Computed values

Q: What does HSE06 give for PrCsS2 (P63/mmc, No. 194)?
A: The high-frequency relative permittivity is 4.50, the refractive index n is 2.12, the refractive index anisotropy (Δn) is 0.144, the reflectivity below the band gap is 0.129 and the electronic part of the polarisability (αel) is 16.1 Å³ per formula unit.

Task: estimate the HSE06 result for Cu2Bi2O2SeS (P4mm, No. 99).
Answer: high-frequency relative permittivity 10.0, refractive index n 3.16, refractive index anisotropy (Δn) 0.217, reflectivity below the band gap 0.270 and electronic part of the polarisability (αel) 24.0 Å³ per formula unit

Q: What does HSE06 give for CrFeO3 (R-3, No. 148)?
A: The high-frequency relative permittivity is 5.79, the refractive index n is 2.41, the refractive index anisotropy (Δn) is 0.056, the reflectivity below the band gap is 0.170 and the electronic part of the polarisability (αel) is 7.30 Å³ per formula unit.

Task: estimate the r2SCAN+U and PBEsol+U result for FeLa2BaS5 (I4/mcm, No. 140).
Answer: high-frequency relative permittivity 9.92, ionic dielectric constant 50.0, refractive index n 3.15, refractive index anisotropy (Δn) 1.106, reflectivity below the band gap 0.268 and electronic part of the polarisability (αel) 39.5 Å³ per formula unit

Task: estimate the r2SCAN+U and HSE06 result for WNbO5 (C2/c, No. 15) (remark: has imaginary modes).
Answer: high-frequency relative permittivity 6.03, refractive index n 2.46, refractive index anisotropy (Δn) 0.366, reflectivity below the band gap 0.177, electronic part of the polarisability (αel) 12.8 Å³ per formula unit and frequency of the highest polar LO mode 989 1/cm

Q: What does r2SCAN and HSE06 give for Cr2Ag2GeS6 (C2/m, No. 12)?
A: The high-frequency relative permittivity is 6.82, the ionic dielectric constant is 2.65, the refractive index n is 2.61, the refractive index anisotropy (Δn) is 0.281, the reflectivity below the band gap is 0.199 and the electronic part of the polarisability (αel) is 35.9 Å³ per formula unit.

Task: estimate the HSE06 result for CoCrB2O6 (R-3, No. 148).
Answer: high-frequency relative permittivity 4.55, refractive index n 2.13, refractive index anisotropy (Δn) 0.102, reflectivity below the band gap 0.131 and electronic part of the polarisability (αel) 10.7 Å³ per formula unit

Q: What does HSE06 give for YSbSe3 (P21/m, No. 11)?
A: The high-frequency relative permittivity is 8.23, the refractive index n is 2.87, the refractive index anisotropy (Δn) is 0.586, the reflectivity below the band gap is 0.233 and the electronic part of the polarisability (αel) is 23.9 Å³ per formula unit.